First-principles data

compound	space group	system	method	volume [Å³/atom]
orthorhombic AuAg3Pd4Pt	Imm2, #44	-	DFT-PBEsol	15
La2Rh4GaAl3	P-4m2	-	DFT-PBEsol	18
monoclinic Au3Ba6Sb2As	C2/m, #12	C2/m ordering	PET-OMat-S (machine-learned potential)	35
Lu2S2Te	Immm	-	DFT-HSE06	29
B2AsSb	R3m	-	r²SCAN+SOC	16
tetragonal Cu2SrO2	I4_1/amd, #141	-	MACE-MPA-0 (machine-learned potential)	15
trigonal Ti2TaSe4Te2	P3m1, #156	-	r²SCAN+D3(BJ)	24
Ta2Cr2AlC3	P63/mmc	+1% biaxial strain in the (0001) plane	DFT-PBEsol	11
CrPt5	Pm	+2.4% uniaxial strain along [010]	PET-OMat-S (machine-learned potential)	15
rhombohedral MgCd4STe4	R3m, #160	-	PET-OMAD-S (machine-learned potential)	32
hexagonal VMoS2Se2	P-6m2, #187	-	HSE06+D3(BJ)	18
Al4Bi2SeS	I-4m2	-	r²SCAN+D3(BJ)	22